We ran r2SCAN on r2SCAN+rVV10 geometries on an F atom (bonded to Si; one of 2 alike) of intact adsorbed SiF2 on (2×1)-reconstructed Si(100) surface with one Si–OH and one Si–H per dimer, all Si–OH on the same side of the row (0.85 nm⁻² coverage) (remark: the surface is metastable, as it has a lower form; at best metastable, as a reacted form is lower) and found that its ground-state Bader charge of F is -0.89 e, its Q<sub>Bader</sub> of F (final state, incl. core-hole charge) is -0.07 e, its increase in the adsorbate's Bader electron population with the core hole (an overestimate of the charge transfer) is 0.12 and its spread of initial-state F 1s binding-energy shifts over like sites (maximum minus minimum) is 0.17 eV.

When reacted H2S (split into S (on Ta) and 2 × H (on Ta)) on bare Ta(110) (coverage 0.81 per nm²) is calculated with r2SCAN on r2SCAN+rVV10 geometries (remark: other products may be lower), the work function (WF) of the surface with the adsorbed species is 4.87 eV.

We ran ωB97X-D3(BJ) on the product complex of the gas-phase reaction Mo(N(CH3)2)4 + Si(NH2)4 → Mo(N(CH3)2)3(NH2) + Si(NH2)3(N(CH3)2) (singlet; second reactant: a molecular model of an amino group; surface modeled: silicon nitride) (remark: spin-contaminated) and found that its Si–N distance (bond formed in the reaction) is 1.72 Å and its Mayer bond order (MBO) of the Si–N bond created during the reaction is 1.11.

When an O atom (bonded to 1 In and 3 Zn; 3.35 Å from the defect) at an O vacancy (charge +2; the missing O was bonded to 4 Zn; nearest metals Zn at 2.2 Å, Zn at 2.4 Å, Zn at 2.5 Å, Zn at 2.8 Å and Zn at 3.5 Å) in amorphous ternary oxide containing indium and zinc in a mole ratio of 1 to 3 is calculated with r²SCAN (remark: not checked against measurements; a learned potential made the glass; without the cell's charged background, about 0.2 eV higher per unit of positive charge; with the core hole its sign may differ), the initial-state oxygen 1s core-electron binding energy minus its mean value in the film without defects is -0.17 eV and the initial-state oxygen 1s core-electron binding energy minus that of the same atom without the defect is 0.27 eV.

We ran RPBE//r2SCAN+rVV10 on the etch step O3(g) → O (on 1 Se) + O2 (near the surface, with no covalent bond to it) (O3 breaking its O-O bond) on monolayer WSe2 (1.51 nm² cell) (remark: not checked against measurements; its electronic state is in doubt) and found that its energy of the product relative to the separated reactants is -0.79 eV.

We ran LAK ΔSCF on r2SCAN geometries on an O atom (neighbours Ga at 1.89 Å (which has 4 O), Ga at 1.91 Å (5 O), Ga at 1.98 Å (5 O), Zn at 2.12 Å (4 O); 3.74 Å from the defect) at an O vacancy (charge +2; the missing O was bonded to 2 Ga and 1 Zn; nearest metals Zn at 2.2 Å, Ga at 2.9 Å, Ga at 3.4 Å, Ga at 3.4 Å and Zn at 3.4 Å) in amorphous ternary oxide containing gallium and zinc in a mole ratio of 2 to 1 (remark: not checked against measurements; a learned potential made the glass; includes a lasting rearrangement of the glass; without the cell's charged background, about 0.2 eV higher per unit of positive charge) and found that its E<sub>B</sub>(O 1s) − ⟨E<sub>B</sub>(O 1s, defect-free film)⟩ is -0.03 eV.

We ran r²SCAN on an In atom (bonded to 5 O; 3.60 Å from the defect) at an O vacancy (charge +2; the missing O was bonded to 3 In; nearest metals In at 2.3 Å, In at 2.3 Å, In at 2.4 Å, Zn at 3.1 Å and In at 3.6 Å) in amorphous In-Zn oxide (In:Zn = 2:1) (remark: not checked against measurements; a learned potential made the glass; without the cell's charged background, about 0.2 eV higher per unit of positive charge; with the core hole its sign may differ) and found that its initial-state indium 1s core-electron binding energy minus its mean value in the film without defects is 0.29 eV and its initial-state indium 1s core-electron binding energy minus that of the same atom without the defect is 0.25 eV.

When the ion-pair process e⁻ + BCl<sub>2</sub>(NC<sub>4</sub>H<sub>8</sub>)(g) → BCl<sub>2</sub>⁻(g) + NC<sub>4</sub>H<sub>8</sub>⁺(g, rearranged) + e⁻ (ligand: pyrrolidino) is calculated with PBE0-D3(BJ)//ωB97X-D3(BJ) (remark: not checked against measurements), the 0 K thermochemical threshold energy is 9.34 eV.

When the reaction O-H* + Ga(tBu)3 → O-Ga(tBu)2* + isobutane (first ligand exchange) on hydroxylated β-Ga2O3(010), with 5.8 terminal OH and 5.8 bridging OH per nm² (1.37 nm² cell) is calculated with RPBE//r2SCAN+rVV10 (remark: r2SCAN+rVV10 missed its lab check on barriers; a lower path may exist), the activation barrier relative to the adsorbed state is 1.08 eV, the ΔE<sub>TS</sub> with reactants at infinite separation as reference is 2.01 eV, the activation energy of the reverse reaction starting from the adsorbed products is 2.60 eV and the overall kinetic barrier for reaction and desorption (largest cumulative climb between any state and a later one) is 2.01 eV.

When the decomposition CH<sub>3</sub>NC(CH<sub>2</sub>)N* → CH<sub>2</sub>CN* + CH<sub>3</sub>N* on CuAl(001) in its η2 phase (Al/Cu-terminated, axes b < c < a) is calculated with harmonic transition-state theory on r2SCAN+rVV10//rev-vdW-DF2 (remark: the same calculation in rev-vdW-DF2 missed its lab check on barriers; the barrier may be too low, as DFT didn't follow the whole path), the log10 of the rate constant of the forward reaction in s⁻¹ at 200 °C is -2.7, the log10 of the rate constant of the forward reaction in s⁻¹ at 300 °C is 0.3, the log10 of the rate constant of the forward reaction in s⁻¹ at 400 °C is 2.4 and the log10(k<sub>rev</sub>/s⁻¹) at 300 °C, per site at unit coverages is 4.4.

When bulk SiGe (F-43m) in which 1.56% of the germanium sites are occupied by magnesium (impurity density 3.7×10²⁰ cm⁻³) (ordered-alloy model without spin-orbit coupling, periodic arrangement of neutral dopant atoms, undoped bulk r2SCAN cell dimensions) is calculated with LAK on r2SCAN geometries (remark: not checked against measurements; its carriers are neither clearly free nor bound; the valence band edge is ill-defined), the doping-induced shift of the lowest level of the split valence band edge (minority spin) is -0.225 eV, the spectral weight of the lowest-lying minority-spin level derived from the valence-band edge is 49 %, the minority-spin VB edge shift (doped − undoped), second-lowest split level is 0.339 eV and the spectral weight of the second-lowest-energy component of the split valence band maximum in the minority-spin channel is 50 %.

We ran DD-RSH-CAM on the point defect Ge<sub>Al</sub> in InAlP<sub>2</sub> (P-4m2) (remark: a charge may not be stable; this method missed its lab check on levels) and found that its PL band width W(300 K) for hole capture by the 0 state is 0.31 eV.

When Fe diffusion along the coincidence interface of Cu(111) with β-Si3N4(0001) (matched at 9:1 surface cells, rotated by 0°, Si3N4 strained by -0.3% and -0.3%) is calculated with r²SCAN (remark: this method missed its lab check; an idealized interface), the segregation energy relative to the most stable site in bulk Cu (negative = favourable) is -0.52 eV.

We ran r²SCAN on a Zn atom (bonded to 4 O; 2.53 Å from the defect) at an O vacancy holding two H (charge +2; as one H on metal and a hydroxyl; the missing O was bonded to 2 Ga and 1 Zn; nearest metals Ga at 1.8 Å, Ga at 1.9 Å, Zn at 2.6 Å, Zn at 3.2 Å and Ga at 3.4 Å) in non-crystalline In–Ga–Zn oxide with [In]:[Ga]:[Zn] = 1:3:6 (remark: such values missed their lab check; a learned potential made the glass; the sign means little, as η is near 1) and found that its ⁶⁷Zn quadrupole coupling constant (C_Q) is -30.0 MHz and its EFG tensor asymmetry is 0.93.

We ran r2SCAN on r2SCAN+rVV10 geometries on a C atom (in CO; bonded to O, and to N and Ga of the surface) of reacted CO (turned into CH2NO (with NH2 from the slab, on Ga)) on GaN(10-10) with one NH<sub>2</sub> on each surface Ga atom and one H on each surface N atom (1.01 nm⁻² coverage) (remark: other products may be lower; less sure, as electrons probably drifted into a level that the hole pulls down) and found that its Q<sub>Bader</sub> of C (final state, incl. core-hole charge) is 0.22 e and its increase in the adsorbate's Bader electron population with the core hole (an overestimate of the charge transfer) is 1.17.

When a (101)-oriented surface of ZrAl<sub>3</sub> (zirconium trialuminide) (I4/mmm) (D023 structure, 15.6 Å slab, relaxed in the 1×1 cell, cut between atomic planes 0.49 Å apart, with Al outermost on both sides, on one of the slab's two faces, for the Al atom 1.87 Å below the outermost atom) is calculated with r²SCAN, the atomic displacement along the outward surface normal from the bulk-truncated position is 0.11 Å, the lateral atomic relaxation from the bulk-truncated position is 0.06 Å, the partial charge from Bader analysis is -0.34 e and the minimum Al-Al distance is 2.81 Å.

When solid Nb(hmds)(CH2tBu)2(C3H9NSi) (CH2tBu has SMILES CC(C)(C)[CH2-], C3H9NSi has SMILES C[Si](C)(C)[N-2]) (molecular crystal, space group P-1, 4 formula units per primitive cell, hypothetical packing copied from the Ta analogue) is calculated with r2SCAN-D4//rev-vdW-DF2 (remark: the same calculation in rev-vdW-DF2 missed its lab check on differences between like compounds), the E<sub>sub</sub> (no ZPE or thermal corrections) is 113.2 kJ/mol, the estimated sublimation enthalpy ΔH<sub>sub</sub> at 298 K (static ΔE<sub>sub</sub> − 2RT) is 108.2 kJ/mol and the dispersion component (D4) of the static energy of sublimation is 86.9 kJ/mol.

We ran r2SCAN+rVV10 on rescaled rev-vdW-DF2 geometries on Si/Ti-terminated TiSi(210) with one Ti atom 0.4 Å below the surface replaced by As (unit-cell axes b < c < a) (remark: the same calculation in rev-vdW-DF2 missed its lab check on pure metals) and found that its E<sub>form</sub>(As_Ti) with respect to AsH<sub>3</sub>(g) − 3/2 H<sub>2</sub>(g) and solid Ti is 1.53 eV and its E<sub>segr</sub> from a like site at 5.1 Å depth to this site (negative if exothermic) is -2.13 eV.

When the reaction Mo((CH3)3CN)2(N(CH3)2)2* → Mo((CH3)3CN)2(N(CH3)2)* + N(CH3)2* on Mo(321) precovered with 1.8 (CH3)3CN per nm² (surface cell area 1.67 nm²) is calculated with harmonic transition-state theory on optB88-vdW//rev-vdW-DF2 (remark: the same calculation in rev-vdW-DF2 missed its lab check on clean surfaces' barriers; may be too fast, as any rise to the separated fragments isn't counted), the log10 γ (reaction probability per gas-phase collision with the surface, no blocking by the layer, 300 °C) is 0.0.

We ran r2SCAN + T-matrix and Boltzmann transport on the point defect Ta<sub>In</sub> in InN (indium(III) nitride) (direction-averaged, q = +2, n<sub>def</sub> = 1e20 cm⁻³, carrier-phonon scattering not included) (remark: this method missed its lab check on dopants that give free carriers; the defect's scattering is probably a little low) and found that its relative reduction in κ<sub>ph</sub> (300 K) is 40 % and its extra thermal resistivity at room temperature is 5.7 m K/kW.

We ran r²SCAN on an O atom (neighbours Zn at 1.88 Å (which has 3 O), Zn at 1.99 Å (4 O), Zn at 2.14 Å (4 O), In at 2.20 Å (6 O); 3.05 Å from the defect) at an O vacancy (charge +2; the missing O was bonded to 4 Zn; nearest metals Zn at 2.0 Å, Zn at 2.1 Å, Zn at 2.3 Å, Zn at 2.5 Å and Zn at 3.5 Å) in amorphous ternary oxide containing indium and zinc in a mole ratio of 1 to 2 (remark: such values missed their lab check; a learned potential made the glass; includes a lasting rearrangement of the glass) and found that its NQCC C_Q for ¹⁷O is -1.82 MHz and its EFG tensor asymmetry is 0.70.

When CoFe (Pm-3m) (in tension along [111], other stresses relaxed) is calculated with RPBE (remark: past the first instability in PBEsol), the Cauchy stress at 35% tensile strain is 24.6 GPa.

We ran r2SCAN on PBEsol geometries on random vacancies on the La sublattice of Al<sub>2</sub>La (Fd-3m) (18% of La sites, equivalent to 5.9 per 100 total lattice sites) and found that its N(E<sub>F</sub>) is 0.48 states/(eV atom).

When wurtzite AlN with In on 16.7% of the cation sites and La on 16.7% of the cation sites (stress-free, one quasi-random Al32In8La8N48 cell, single domain) is calculated with r²SCAN (remark: not checked against measurements), the piezoelectric tensor component e<sub>33</sub> is 1.18 C m⁻², the piezoelectric tensor component e<sub>31</sub> is -0.56 C m⁻², the piezoelectric tensor component e<sub>15</sub> is -0.49 C m⁻² and the e<sub>31</sub>,f is -0.97 C m⁻².

When a single Ta adatom on bare CoSi2(111), ending in a Si-Co-Si trilayer is calculated with RPBE (remark: the same calculation in r2SCAN+rVV10 missed its lab check on metal adatoms), the atomic adsorption energy with respect to the isolated atom (negative means binding) is -7.509 eV.

We ran r2SCAN on HSE06 geometries on Au on Hf's site in HfZrO4 (Pc) (polar orthorhombic phase, Hf and Zr in alternate (001) planes, charge -2, spin 1/2, about C1 symmetry, nucleus: Zr with 7 O at 2.05 to 2.23 Å, 3.44 Å from the atom with the most spin) (remark: not checked against measurements) and found that its ⁹¹Zr quadrupole coupling constant C<sub>Q</sub> is -20.7 MHz.

We ran DD-PBE0 on HSE06 geometries on C on Al's site next to Zr on Al's site in α-Al2O3 (R-3c) (charge -1, spin 1/2, about C1 symmetry, nucleus: Zr with 7 O at 1.91 to 2.82 Å and 1 C at 2.24 Å, part of the defect, 2.24 Å from the atom with the most spin) (remark: this charge is never the stable one) and found that its ⁹¹Zr quadrupole coupling constant C<sub>Q</sub> is -64.4 MHz and its integrated spin magnetization in the atom's Voronoi volume is 0.078 electrons.

When an ordered monolayer of the carboxylic acid C12H25NO2 (R-COOH → RCOO* + ½ H2, R = 11-aminoundecyl) on bare Au(111) (3.92 molecules per nm², 2 per cell) is calculated with optB88-vdW on rev-vdW-DF2 geometries (remark: not checked against measurements; without the herringbone reconstruction), the energy change per molecule on reaction of the gas with the uncoated surface (negative if energy is released) is -1.16 eV.

We ran ωB97M(2) with measured sublimation enthalpies on the reaction Ru(PhEt)(chd)(g) + 5/2 (CH3)3CNH2(g) → Ru(s) + 43/4 C2H4(g) + 5/2 HCN(g) (PhEt: ethylbenzene, chd: 1,3-cyclohexadiene) (remark: the same calculation in ωB97M-V missed its lab check) and found that its enthalpy of reaction at 298 K is 11.34 eV.

When one Ta atom on free-standing monolayer 1H-MoS2 with one S vacancy in the upper face, at 2% biaxial tension is calculated with HSE06+rVV10 on r2SCAN+rVV10 geometries (remark: the same calculation in r2SCAN+rVV10 missed its lab check), the binding energy at the most stable site, relative to the free atom (positive = bound) is 6.72 eV, the penetration transition-state energy vs. free atom is -4.35 eV, the energy relative to an adatom on the pristine sheet at its deepest site is -3.28 eV and the energy relative to an adatom on the pristine sheet at the transition state for passing through is -0.91 eV.

When S diffusion along the Σ3(112)[1-10] symmetric tilt GB in fcc Rh is calculated with r²SCAN (remark: this method missed its lab check), the E<sub>m</sub> of the substitutional S–Rh vacancy pair along [1-10] is 0.76 eV, the E<sub>m</sub> of the substitutional S–Rh vacancy pair along [11-1] is 1.03 eV, the activation energy for migration of the S interstitial or interstitialcy along [1-10] is 0.75 eV and the activation energy for migration of the S interstitial or interstitialcy along [11-1] is 2.72 eV.

We ran RPBE//rev-vdW-DF2 on the SiBrCl<sub>2</sub>* → SiCl<sub>2</sub>* + Br* elementary reaction on Si-terminated ZrSi<sub>2</sub> ((021) facet, axes c < a < b) (remark: not checked against measurements) and found that its reaction energy relative to isolated adsorbed species, without coadsorbate interactions is -0.75 eV.